| Compound | System | Theory | Remark | Result |
|---|---|---|---|---|
| S substituting for Al at the Σ5 (210)[001] symmetric tilt grain boundary in RuAl with the CsCl structure | one Al atom replaced by solute per 1.19 nm² of GB, 0.2 Å from the boundary plane | DFT (r2SCAN) | not checked against measurements | solute segregation energy, referenced to a substitutional site in bulk RuAl (negative values favour segregation) -0.34 eV |
| phosphorus on Ru sites in the RuAl(110) / Ti-terminated TiN(111) coincidence interface | one solute atom per 1.64 nm², with TiN strained 1.7% and -1.2% to fit a 13:21 surface-cell match at 11.3° rotation | DFT-PBEsol | not checked against measurements; an idealized interface, with no sites tried inside the TiN; a lower, rearranged form isn't counted | segregation energy at the most stable site, relative to a substitutional site in bulk RuAl (negative = favorable segregation) -0.87 eV |
| Ti substituting for Ru at the metastable form of the coincidence interface of RuAl(110) with O-terminated α-quartz SiO2(0001) | one solute atom per 1.26 nm², with SiO2 strained 1.1% and -1% to fit a 10:6 surface-cell match at 0° rotation | DFT (r2SCAN) | not checked against measurements; an idealized interface, with no sites tried inside the SiO2; the partner has distorted; the clean interface may be only metastable; the host has moments that may be an artifact; the interface was relaxed in a higher electronic state | segregation energy at the most stable site, relative to a substitutional site in bulk RuAl (negative = favorable segregation) -3.60 eV |